DFT results

r2SCAN run on InSnO2 [R-3m] finished: E_form = -1.40 eV per atom
r2SCAN+rVV10 run on In4GaAl3P8 [P1] finished: E_form = -0.51 eV per atom